DFT results

Within HSE06+D3(BJ), a missing sulfur atom with 2 added fluorine atoms near the monolayer-WS2/amorphous-HfO2 interface (at a depth of 1.5 Å in single-layer WS2 from interface 1) (remark: one site in one model; includes a wider rearrangement of the stack; not checked against measurements) is found to have a binding energy (positive if bound) relative to 2 separate atoms of interstitial F 0.9 Å into the amorphous HfO2 (Fermi level at the VBM of monolayer WS2) of 1.70 eV, a binding energy (positive if bound) relative to 2 separate atoms of interstitial F 0.9 Å into the amorphous HfO2 (Fermi level at mid-gap of monolayer WS2) of -1.06 eV and a binding energy (positive if bound) relative to 2 separate atoms of interstitial F 0.9 Å into the amorphous HfO2 (Fermi level at the CBM of monolayer WS2) of -2.86 eV.